First-principles data

Within RPBE, a (101̄0)-oriented surface of Ag-Al compound AgAl in No. 166 (slab thickness = 6.7 Å) (remark: doubtful: it includes the strain energy of another functional's geometry) is found to have an E_surf of 0.6 J m-2.
Within optB88-vdW, the (110) surface of Nb2WCrN2 in P4mm (4.3 Å film) (remark: doubtful: it includes the strain energy of another functional's geometry) is found to have an E_surf of 2.4 J m-2.
A (112̄0)-oriented surface of TaNbC₂ (tantalum niobium carbide) in No. 187 (slab thickness = 6.1 Å) was studied in PBEsol, where its E_surf equals 2.8 J m-2.
The (11-20) surface of CuAl in R-3m (5.5 Å film) was studied in EAM (force field), where its E_surf equals 1.4 J m-2.
The (010) surface of ZrTiO4 in Pc (14.9 Å film) was studied in WC (remark: doubtful: it includes the strain energy of another functional's geometry), where its E_surf equals 1.2 J m-2.
The (11-20) surface of w-BN in P63mc (6.4 Å film) was studied in non-SCC DFTB+LJ (tight binding), where its E_surf equals 1.5 J m-2.
The (11-20) surface of CuPt-ordered Ga2AsSb in R3m (6.4 Å film) was studied in optB88-vdW (remark: doubtful: it includes the strain energy of another functional's geometry), where its E_surf equals 0.6 J m-2.
Within LDA, a NbPS(001) slab in No. 71 (slab thickness = 6.0 Å) (remark: doubtful: it includes the strain energy of another functional's geometry) is found to have an E_surf of 1.7 J m-2.
A (112̄0)-oriented surface of Mo₂N (molybdenum nitride) in No. 166 (slab thickness = 7.3 Å) was studied in r2SCAN (remark: doubtful: it includes the strain energy of another functional's geometry), where its E_surf equals 3.0 J m-2.
Within PET-MAD-S 1.6 (machine-learned potential), the (101) surface of ThCr2Si2-type BaRu2As2 in I4/mmm (11.9 Å film) is found to have an E_surf of 1.4 J m-2.
a CrWGe₂Si₂(010) slab in No. 38 (slab thickness = 4.6 Å) was studied in PBE (remark: doubtful), where its E_surf equals 1.7 J m-2.
Within PBE, the (11-20) surface of Zn2SeTe in P3m1 (8.3 Å film) (remark: doubtful: it includes the strain energy of another functional's geometry) is found to have an E_surf of 0.2 J m-2.
The (100) surface of rutile VO2 in P42/mnm (9.1 Å film) was studied in RPBE (remark: doubtful: it includes the strain energy of another functional's geometry), where its E_surf equals 0.3 J m-2.
Within PET-MAD-S 1.6 (machine-learned potential), a zinc-blende BiGa(110) slab (slab thickness = 11.4 Å) is found to have an E_surf of 0.4 J m-2.
a Hg₂AsI(112̄0) slab in No. 160 (slab thickness = 6.7 Å) was studied in r2SCAN (remark: doubtful: it includes the strain energy of another functional's geometry), where its E_surf equals 0.1 J m-2.
Within WC, a (112̄0)-oriented surface of MgCdSe₂ (magnesium cadmium selenide) in No. 160 (slab thickness = 4.3 Å) (remark: doubtful: it includes the strain energy of another functional's geometry) is found to have an E_surf of 0.4 J m-2.
a Hg₂Cd₃SeTe₄(100) slab in No. 119 (slab thickness = 7.0 Å) was studied in WC (remark: doubtful: it includes the strain energy of another functional's geometry), where its E_surf equals 0.3 J m-2.
Within PBE, a beta-Ga₂O₃(100) slab in No. 12 (slab thickness = 11.9 Å) (remark: doubtful: it includes the strain energy of another functional's geometry) is found to have an E_surf of 0.4 J m-2.
A (112̄0)-oriented surface of AlGaP₂ (aluminum gallium phosphide) in No. 156 (slab thickness = 7.8 Å) was studied in LDA (remark: doubtful: it includes the strain energy of another functional's geometry), where its E_surf equals 0.9 J m-2.
Within r2SCAN, the (001) surface of LiGaO2 in I41/amd (4.3 Å film) (remark: doubtful: it includes the strain energy of another functional's geometry) is found to have an E_surf of 1.3 J m-2.
Within PBE, a bcc Fe(110) slab in No. 229 (slab thickness = 6.0 Å) is found to have an E_surf of 2.4 J m-2. As measured, Fe (δ, Im-3m) has a mean surface energy of 1.91 J/m² (at melting point, in argon, zero creep).
Within EAM (force field), a (101̄1)-oriented surface of Pt-Ni compound PtNi₂ in No. 164 (slab thickness = 8.5 Å) is found to have an E_surf of 2.4 J m-2.
Within r2SCAN, a (001)-oriented surface of ZrSi₂ (zirconium silicide) in No. 70 (slab thickness = 11.2 Å) (remark: doubtful: it includes the strain energy of another functional's geometry) is found to have an E_surf of 1.7 J m-2.
a Ti₃CN₂(001) slab in No. 71 (slab thickness = 9.1 Å) was studied in PBE, where its E_surf equals 2.6 J m-2.
Within PET-OMat-S (machine-learned potential), a (010)-oriented surface of SrSnS₂ (strontium tin sulfide) in No. 14 (slab thickness = 11.7 Å) is found to have an E_surf of 0.2 J m-2.
A (110)-oriented surface of Cd-Cu compound CdCu₂ in No. 139 (slab thickness = 10.9 Å) was studied in PBE, where its E_surf equals 1.0 J m-2.
Within SevenNet-0 (machine-learned potential), a (100)-oriented surface of RuCoSi₂ (ruthenium cobalt silicide) in No. 4 (slab thickness = 9.2 Å) is found to have an E_surf of 1.9 J m-2.
A (010)-oriented surface of InGaAlAs₃ (indium gallium aluminum arsenide) in No. 44 (slab thickness = 6.2 Å) was studied in PBE (remark: doubtful: it includes the strain energy of another functional's geometry), where its E_surf equals 0.6 J m-2.
Within vdW-DF-C09, a (100)-oriented surface of SrAg₂Si₂ (strontium silver silicide) in No. 139 (slab thickness = 8.8 Å) (remark: doubtful: it includes the strain energy of another functional's geometry) is found to have an E_surf of 1.3 J m-2.
a Ba(111) slab in No. 225 (slab thickness = 3.6 Å) was studied in PBEsol, where its E_surf equals 0.4 J m-2.
a chalcopyrite GaCuSe₂(110) slab (slab thickness = 8.1 Å) was studied in PBE, where its E_surf equals 0.3 J m-2.
A (001)-oriented surface of Zn-Al compound Zn₂Al₃ in No. 71 (slab thickness = 21.2 Å) was studied in PET-MAD-S 1.6 (machine-learned potential), where its E_surf equals 1.1 J m-2.